DFT results

Calculations on a pair made of La on the Al site and Ga on the Al site in α-aluminium oxide (charge -1, spin 1/2, about C1 symmetry, nucleus: O with 3 Al at 1.79 to 1.91 Å and 1 Ga at 2.00 Å, 2.0 Å from the atom with the most spin) with r²SCAN on HSE06 geometries (remark: this charge is never the stable one; in a test radical the isotropic part was over 25% off the all-electron value) yield an a_iso(¹⁷O) of -139 MHz and an electron–nuclear dipolar coupling constant T for ¹⁷O (A∥ = A_iso + 2T) of -15.1 MHz.